Simulation summary

We ran r2SCAN+SOC on Bi2NiRuTi2 [I-42d] (-0.8% biaxial strain parallel to (001)) and found that its me* is 0.96 m_0.
We ran HSE on GaIn2N3 [Immm] and found that its theoretical VBM–CBM gap is 1.35 eV.
When IrCr2BiO8 [Cmmm] is calculated with GGA-PBEsol, the density of states within about 0.4 eV of the Fermi energy is 0.387 states/eV per atom, the DOS spin polarization near EF is 49.11 % and the largest atomic spin magnetic moment is 2.128 Bohr magnetons.
We ran MACE-MPA-0 (machine-learned potential) on Ni5Cr [P4/mmm] and found that its heat of formation is 0.02 eV atom⁻¹.
We ran SevenNet-0 (machine-learned potential) on AgNaSe [Cmme] (remark: doubtful: it relaxed to a cell whose proportions differ from the given one's by over 8%) and found that its heat of formation is -0.60 eV atom⁻¹.
We ran GGA-PBEsol on AgNaC2N2 [R-3m] and found that its directionally averaged hole effective mass (harmonic mean) is 1.923 m_0, its modulus of rigidity (Hill average) is 5.57 GPa, its VRH-averaged elastic modulus E is 15.42 GPa, its elastic constant C11 is 21.48 GPa and its elastic constant C12 is 7.45 GPa.
When TiIr4Al3 [P4/mmm] is calculated with r²SCAN, the density of states within about 0.2 eV of the Fermi energy is 0.195 states/eV per atom.
We ran GGA-PBEsol on Bi4ZnMgSe8 [R3m] (remark: doubtful: the gap is so narrow that the bands may be inverted) and found that its directionally averaged hole effective mass (harmonic mean) is 0.461 m_0.
When Fe6ZrGe4Si2 [P6/mmm] is calculated with PET-OMat-S (machine-learned potential), the mean atomic volume is 13.2 Å³/atom.
When Ga3Zn3Cd2 [R32] (+2% biaxial strain parallel to (0001)) is calculated with HSE, the theoretical VBM–CBM gap is 0.00 eV.
We ran HSE on Zn2Cd2KAs3 [R-3m] and found that its theoretical VBM–CBM gap is 0.51 eV.
When FrTlMnF5 [Pmmm] is calculated with Hartree-Fock, the compression modulus is 19 GPa.